First-principles data

| formula | case | method | remark | result |
|---|---|---|---|---|
| the reaction AlH2(Me-amd)* → AlH(Me-amd)* + H* on Al-terminated θ-CuAl2(001) | Me-amd: N,N'-dimethylacetamidinate | r2SCAN+rVV10//rev-vdW-DF2 | this method puts whole depositions too far uphill | reaction energy (each species adsorbed separately) 0.65 eV |
| fragmentation of adsorbed Nb(CH₃O)₃ into Nb(CH₃O)₂ and CH₃O adspecies on Si-terminated NbSi₂(101̄2) | - | RPBE//rev-vdW-DF2 | this method puts whole depositions too far uphill | reaction energy (each species adsorbed separately) -0.59 eV |
| otherwise clean Si₀.₅Ge₀.₅(001)-2×1 with its in-plane lattice constant fixed to that of Si (strain −2.0%) | reaction PH2* → PH* + H* (decomposition of an adsorbed fragment; the group's H moves to a surface Si atom that is two bonds from its site, and its P atom bonds to a surface Ge atom that is two bonds from its site) at the two atoms of one dimer (Si-PH2 and Si-H), 2.36 nm² cell | r2SCAN+rVV10 | not checked against measurements; one random arrangement of the alloy; the reference surface relaxed to a lower form | reaction energy (to the product, at the best site found) -0.36 eV |
| reaction Mo(acac)3* + O* → Mo(acac)2* + CH3C(O)2CHC(CH3)O* on Mo(110) | acac: acetylacetonate | rev-vdW-DF2 | this method puts whole depositions too far uphill | reaction energy (each species adsorbed separately) 0.22 eV |
| the reaction CFCO* → CF* + CO* on Ru(0001) | - | r2SCAN+rVV10//rev-vdW-DF2 | not checked against measurements | reaction energy (each species adsorbed separately) -1.35 eV |
| a-Al₂O₃ with a surface OH coverage of 7.2 per nm² | reaction OH* + MeSH → SMe* + H2O (MeSH = methanethiol), 1.11 nm² cell | ωB97M-V//r2SCAN+rVV10 | not checked against measurements; one patch of a glass that a learned potential made; the product isn't quite the equation's; the slab has a lower form | reaction energy (from the separated reactants to the separated products) 0.14 eV |
| formation of cyclo[CH(O)CH₂CHCHCHCH]* and H* from cyclo[CH(O)CH₂CH₂CHCHCH]* on the Rh(111) facet | - | rev-vdW-DF2 | not checked against measurements | reaction energy (each species adsorbed separately) -0.17 eV |
| TiN (100), bare | reaction [CH3O]* + Hf(NMe2)4 → NMe2* + [CH3O]Hf(NMe2)3 (Hf(NMe2)4 = tetrakis(dimethylamido)hafnium) at a full inhibitor layer of trimethoxy(propyl)silane (bound by Si(nPr)(OMe)3 → SiC5H13O2* + CH3O*; 1.7 per nm²), 1.78 nm² cell | r2SCAN+rVV10 | not checked against measurements; other bonds change too | reaction energy (from the separated reactants to the adsorbed products) -0.40 eV |
| amorphous SiO2 with 4.1 OH per nm² | reaction O-H* + Hf(NMe2)4 → O-Hf(NMe2)3* + HNMe2 (Hf(NMe2)4 = tetrakis(dimethylamido)hafnium) at a full inhibitor layer of pivalic acid (bound by tBuCOOH + OH* → C5H9O2* + H2O; 2.8 per nm²), 1.45 nm² cell | HSE06-D3(BJ)//r2SCAN+rVV10 | not checked against measurements; one patch of a glass that a learned potential made; the slab has a lower form | reaction energy (from the separated reactants to the adsorbed products) -0.51 eV; reaction energy (from the separated reactants to the separated products) -1.20 eV |
| cyclo[CH(SiI₃)CHCHCHCH]* → Cp* + SiI₃* (* = adsorbed) on Si-terminated tetragonal MoSi₂(112) | - | r2SCAN+rVV10//rev-vdW-DF2 | not checked against measurements; the surface itself rearranges | reaction energy (each species adsorbed separately) -0.33 eV |
| clean C54-TiSi₂(001) | reaction RuO4 → Ru* + O* + O* + O* + O* (in which further bonds part too), 1.57 nm² cell | RPBE//r2SCAN+rVV10 | not checked against measurements; other bonds change too; the slab has a lower form | reaction energy (from the separated reactants to the adsorbed products, with the surface annealed) -9.65 eV |
| otherwise H-covered Ge(001)-2×1 with its in-plane lattice constant strained by +1.5% | reaction Cl* + H* → HCl(g) (recombinative desorption; both atoms leave one Ge atom) with both atoms from the first of two neighbouring top atoms that aren't dimerised (GeH-Cl and GeH-H), 2.64 nm² cell | r2SCAN+rVV10 | not checked against measurements | reaction energy (to the separated products) 1.53 eV; reaction energy (to the adsorbed products, before desorption) 1.28 eV; desorption energy of the gaseous product 0.25 eV |
| otherwise H-terminated Si(001)-(2×1) with nonrebonded SB steps | reaction Br* + H* → HBr(g) (recombinative desorption) at two neighbouring atoms of a step's edge (Si-Br and Si-H), 4.73 nm² cell | HSE06-D3(BJ)//r2SCAN+rVV10 | not checked against measurements; its electronic state is in doubt | reaction energy (to the separated products) 3.22 eV |
| cleavage of hydrogen from surface-bound SiH₂N(CH₃)₂, with SiHN(CH₃)₂ and H both staying adsorbed, on TaSi₂(101̄2) terminated by silicon | - | optB88-vdW//rev-vdW-DF2 | not checked against measurements | reaction energy (each species adsorbed separately) 0.08 eV |
| the reaction CH3C* → CH3* + C* on Sc/Si-terminated ScSi(010) (axes c < a < b) | - | optB88-vdW//rev-vdW-DF2 | not checked against measurements; the program warned about an electronic state | reaction energy (each species adsorbed separately) 0.36 eV |
| bare Cu(111) slab | reaction Hf(NMe2)4 → C8H23HfN4* + H* (by C-H scission; Hf(NMe2)4 = tetrakis(dimethylamido)hafnium) at a full inhibitor layer of methanethiol (bound by MeSH → CH3S* + ½ H2; 6.1 per nm²), 1.48 nm² cell | optB88-vdW//r2SCAN+rVV10 | not checked against measurements; other bonds change too; the inhibitors move aside, over an unknown barrier | reaction energy (from the separated reactants to the adsorbed products) 0.10 eV |
| amorphous HfO2 with 6.7 OH per nm² | reaction [C5H9O2]* + Hf(NMe2)4 → NMe2* + [C5H9O2]Hf(NMe2)3* (Hf(NMe2)4 = tetrakis(dimethylamido)hafnium) at a full inhibitor layer of pivalic acid (bound by tBuCOOH + OH* → C5H9O2* + H2O; 3.3 per nm²), 1.19 nm² cell | r2SCAN+rVV10 | not checked against measurements; a chelated product may be lower; a product has no bond to the surface, and might desorb; one patch of a glass that a learned potential made | reaction energy (from the separated reactants to the adsorbed products) 0.29 eV |
| amorphous Si₃N₄ surface with 4.3 F/nm² and 4.3 NH/nm² | etch step (*N)SiF3 + H2O(g) → *NH + SiF3(OH)(g) (H2O breaking the last Si-N back bond; once the site has reacted with 2 HF), at the Si that starts bonded to F at 1.57, F at 1.57, F at 1.58 and N at 1.68 Å, whose 1.68 Å bond breaks, 1.16 nm² cell | HSE06-D3(BJ)//r2SCAN+rVV10 | not checked against measurements; its edge-sharing tetrahedra may be unusually reactive; one patch of a glass that a learned potential made; one site of one small amorphous model; the reference surface relaxed to a lower form; the surface is metastable, as it has a lower form | reaction energy (from the separated reactants to the separated products) 0.21 eV; reaction energy (from the separated reactants to the adsorbed products, before desorption) -0.39 eV; desorption energy of the gaseous product 0.59 eV |
| hydroxylated bixbyite In₂O₃(111) surface with a bridging OH density of 3.4 nm⁻² | reaction O-H* + O-ZnEt* → (O)2Zn* + C2H6 (later ligand exchange; following O-H* + ZnEt2 → O-ZnEt* + C2H6; the grafted Zn is bonded to one O and one OH of the surface), 1.78 nm² cell | RPBE//r2SCAN+rVV10 | not checked against measurements | reaction energy (to the separated products, at the best site found) 0.48 eV |
| loss of one N(CH₃)₂ ligand from Al(N(CH₃)₂)2(acac)* to form Al(N(CH₃)₂)(acac)* and N(CH₃)₂* on the Al/Ni termination of NiAl(110) | acac: acetylacetonate | r2SCAN+rVV10//rev-vdW-DF2 | this method puts whole depositions too far uphill | reaction energy (each species adsorbed separately) -0.17 eV |
| surface step Ir(CH₃NC(CH₃)NCH₂)(CO)₂* → Ir(CO)₂* + CH₃NC(CH₃)NCH₂* on the Ir(111) surface | - | optB88-vdW//rev-vdW-DF2 | this method puts whole depositions too far uphill | reaction energy (each species adsorbed separately) -0.20 eV |
| reaction Co(Me-amd)* → Co* + Me-amd* on Al/Co-terminated CoAl(110) | Me-amd: N,N'-dimethylacetamidinate | RPBE//rev-vdW-DF2 | this method puts whole depositions too far uphill; may include the slab's own magnetism; the program warned about an electronic state | reaction energy (each species adsorbed separately) -0.38 eV |
| bare W(110) slab | reaction Hf(NMe2)4 → Hf(NMe2)3* + NMe2* (Hf(NMe2)4 = tetrakis(dimethylamido)hafnium) at a full inhibitor layer of pyridine (bound by pyridine → C5H4N* + ½ H2; 4.7 per nm²), 1.48 nm² cell | r2SCAN+rVV10 | not checked against measurements; the inhibitors move aside, over an unknown barrier | reaction energy (from the separated reactants to the adsorbed products) 1.28 eV |
| AlF* + H* -> Al* + HF* on RhAl(110) (Al/Rh termination) | - | RPBE//rev-vdW-DF2 | this method puts whole depositions too far uphill | reaction energy (each species adsorbed separately) 2.44 eV |
| OH-terminated amorphous Ta₂O₅ (4.7 OH/nm²) | reaction O-HfCl3* + H2O → O-HfCl2(OH)* + HCl (co-reactant's ligand exchange; following O-H* + HfCl4 → O-HfCl3* + HCl; the grafted Hf is bonded to two O and one OH of the surface), 1.27 nm² cell | ωB97M-V//r2SCAN+rVV10 | not checked against measurements; one patch of a glass that a learned potential made; other bonds change too | reaction energy (from the separated reactants to the separated products) 0.35 eV; reaction energy (from the separated reactants to the adsorbed products, before desorption) 0.08 eV; desorption energy of the gaseous product 0.27 eV |
| dissociation of adsorbed SiClI into adsorbed SiCl and I on the Ni/Si-terminated NiSi(111) surface | - | rev-vdW-DF2 | not checked against measurements; the surface itself rearranges; a bond is so stretched that an adsorbate may be little more than its pieces | reaction energy (each species adsorbed separately) -0.78 eV |
| reaction Mo(C6H6)* → Mo(cyclo[CCHCHCHCHCH])* + H* on Mo/N-terminated β-Mo2N(001) | - | rev-vdW-DF2 | this method puts whole depositions too far uphill | reaction energy (each species adsorbed separately) 0.04 eV |
| low-k organosilicate glass (SiCOH) with a 2:3 CH3:Si ratio (Si₂₇C₁₈O₄₅H₅₄ supercell) | reaction Si-O + HF → Si-F + H-O of one molecule with one Si-O bond, at one 1.64 Å bond picked for a low product, with the attacked Si bonded to 3 O and 1 C, and the leaving O to 2 Si at an angle of 134° to the bond | r2SCAN on r2SCAN+rVV10 geometries | the same calculation in r2SCAN+rVV10 missed its lab check on reaction energies; the glass is a bond-switching model | reaction energy (from the free gas and the empty glass, negative if favourable) -0.70 eV |
| the reaction Al(C2H5)Cl2* → Al(C2H5)Cl* + Cl* on Al-terminated RuAl(100) | - | rev-vdW-DF2 | this method puts whole depositions too far uphill | reaction energy (each species adsorbed separately) 0.50 eV |
| cleavage of hydrogen from surface-bound N(CH₃)₃, with CH₃N(CH₂)CH₃ and H both staying adsorbed, on Al₃Ti(110) terminated by aluminum | - | RPBE//rev-vdW-DF2 | not checked against measurements | reaction energy (each species adsorbed separately) 0.49 eV |
| the reaction SiFI* → SiF* + I* on Ru/Si-terminated CsCl-type RuSi(110) | - | rev-vdW-DF2 | not checked against measurements | reaction energy (each species adsorbed separately) -0.37 eV |
| dissociation of adsorbed CH₂CCH into adsorbed CHCCH and H on the Co/Si-terminated CoSi₂(110) surface | - | optB88-vdW//rev-vdW-DF2 | not checked against measurements | reaction energy (each species adsorbed separately) 0.70 eV |